compound  space group  functional  result
Pd₃Al  I4/mcm  r²SCAN  permittivity at 633 nm (ε1) -3.1; permittivity at 633 nm (ε2) 23
YPd₂Zn₃  P6/mmm  r²SCAN  nearest neighbours (Zn–Zn) 2.61 Å; nearest neighbours (Pd–Zn) 2.63 Å; nearest neighbours (Y–Pd) 3.01 Å